{"formula": "MnGaGe", "sg": "P4/nmm", "case": "Al atom occupying a Ge lattice site (AlGe), sublattice concentration 1/8", "xc": "GGA-PBEsol", "density of states within about 0.4 eV of the Fermi energy [states/eV per atom]": 0.544, "spin polarization near the Fermi level [%]": -33.20, "total spin magnetic moment of the cell [μB]": 14.64, "largest local magnetic moment (spin contribution) [μB]": 1.940}
{"formula": "HfSnS₂Te₂", "sg": "Cm", "xc": "SCAN+rVV10", "density of states within about 0.4 eV of the Fermi energy [states/eV per atom]": 0.292}
{"formula": "YAu4Sn", "sg": "P4/mmm", "xc": "GGA-PBEsol", "density of states within about 0.4 eV of the Fermi energy [states/eV per atom]": 0.347}
{"formula": "Y2Rh5P2", "sg": "P4/mmm", "xc": "r2SCAN+SOC", "density of states within about 0.4 eV of the Fermi energy [states/eV per atom]": 0.451}
{"formula": "A15 V₃Pd", "sg": "Pm3̄n", "xc": "DFT-LDA", "density of states within about 0.4 eV of the Fermi energy [states/eV per atom]": 1.352}
{"formula": "2Ha-tantalum diselenide", "xc": "TASK", "density of states within about 0.4 eV of the Fermi energy [states/eV per atom]": 0.592}
{"formula": "MnPtGe", "sg": "P6̄m2", "case": "Ag atom occupying a Pt lattice site (AgPt), sublattice concentration 1/12", "xc": "TASK", "density of states within about 0.4 eV of the Fermi energy [states/eV per atom]": 0.337, "spin polarization near the Fermi level [%]": -5.53, "largest local magnetic moment (spin contribution) [μB]": 4.236}
{"formula": "Ti2RuAu", "sg": "P4/mmm", "case": "Hf substituting for Ti, 1 in 16", "xc": "GGA-PBEsol", "density of states within about 0.4 eV of the Fermi energy [states/eV per atom]": 0.909}